Computed values

formula	theory	remark	result
NiTe₂(0001) covered by IrSi(101)	r2SCAN+rVV10	-	ideal work of separation (W_sep) 1.17 J/m^2; shortest distance across the interface 2.66 angstrom; contact potential difference V_CPD 0.49 eV
R3m InSe(0001) on P63/mmc Sc2O2S(0001)	r2SCAN+rVV10	-	ideal work of separation (W_sep) 0.26 J/m^2; shortest distance across the interface 3.22 angstrom; interface dipole -0.09 eV
CuZn(110) on top of ZrO2-terminated BaZrO₃(001)	r2SCAN+rVV10	this method failed a lab check: a work of adhesion's change between two substrates	separation work 0.98 J/m^2; adhesion energy Wad (capped at twice the metal's surface energy) 0.98 J/m^2; Young–Dupré contact angle 113 °
NaBr(110) covered by BaTe₂(101)	r2SCAN+rVV10	-	ideal work of separation (W_sep) 0.55 J/m^2; shortest distance across the interface 3.04 angstrom; interface dipole -0.10 eV
Rb₂P₃(011) covered by ScSe(100)	r2SCAN+rVV10	this method failed a lab check: work of separation	ideal work of separation (W_sep) 0.63 J/m^2
CdO(100) covered by Mo₃Ga(100)	r2SCAN+rVV10	this method failed a lab check: work of separation	ideal work of separation (W_sep) 2.32 J/m^2
tetragonal PbTiO₃(100) covered by Be(101̄1)	r2SCAN+rVV10	this method failed a lab check: work of separation	ideal work of separation (W_sep) 1.45 J/m^2
P63/mmc Ti3SiC2(10-12) on Fm-3m NdSb(100)	r2SCAN+rVV10	-	ideal work of separation (W_sep) 1.52 J/m^2; shortest distance across the interface 2.15 angstrom; contact potential difference V_CPD 0.56 eV
P63/mmc Sm(0001) on Fm-3m KCl(100)	r2SCAN+rVV10	this method failed a lab check: work of separation	ideal work of separation (W_sep) 0.44 J/m^2
Bi(0001) on top of Ta₂C(0001)	r2SCAN+rVV10	-	separation work 2.58 J/m^2; Young–Dupré contact angle 0 °; interfacial spacing d 2.36 angstrom
BaO₂(001) covered by Ag₂ZnSnS₄(001)	r2SCAN+rVV10	-	ideal work of separation (W_sep) 0.56 J/m^2; shortest distance across the interface 2.72 angstrom; interface dipole 0.75 eV
Fm-3m YSb(100) on P63mc GaN(10-10)	r2SCAN+rVV10	this method failed a lab check: work of separation	ideal work of separation (W_sep) 1.20 J/m^2
NiSi(111) covered by TiN(100)	r2SCAN+rVV10	-	ideal work of separation (W_sep) 2.31 J/m^2; shortest distance across the interface 1.93 angstrom; contact potential difference V_CPD -1.71 eV
ZrC(100) covered by tetragonal MoO₂(100)	r2SCAN+rVV10	-	ideal work of separation (W_sep) 1.06 J/m^2; shortest distance across the interface 2.00 angstrom; contact potential difference V_CPD 1.58 eV
Rh(111) on TiSi2(001) (C49 structure)	r2SCAN+rVV10	this method failed its lab check	separation work 4.85 J/m^2; adhesion energy Wad (capped at twice the metal's surface energy) 4.85 J/m^2; Young–Dupré contact angle 35 °
TiPtSn(110) covered by ZrCoBi(110)	r2SCAN+rVV10	-	ideal work of separation (W_sep) 3.87 J/m^2; shortest distance across the interface 2.52 angstrom; interface dipole -0.90 eV